Computed values

Q: What does HSE06-D3(BJ)//r2SCAN+rVV10 give for the reaction O-Ga(NMe2)2* + NH3 → O-Ga(NH2)(NMe2)* + HNMe2 (co-reactant's ligand exchange; following O-H* + Ga(NMe2)3 → O-Ga(NMe2)2* + HNMe2; the grafted Ga is bonded to one O and one OH of the surface) on low-cristobalite SiO2(101) carrying 4.9 single (Q³) SiOH groups per 100 Å² (cell area 1.63 nm²)?
A: The theoretical gap of the thin slab with its surface states (before the step) is 5.30 eV, the highest occupied level of the slab (before the step, relative to vacuum) is -6.24 eV, the lowest unoccupied level of the slab (before the step, relative to vacuum) is -0.94 eV, the theoretical gap of the thin slab with its surface states (after the step, with any gaseous product gone) is 4.90 eV, the highest occupied level of the slab (after the step, with any gaseous product gone, relative to vacuum) is -6.13 eV and the lowest unoccupied level of the slab (after the step, with any gaseous product gone, relative to vacuum) is -1.22 eV.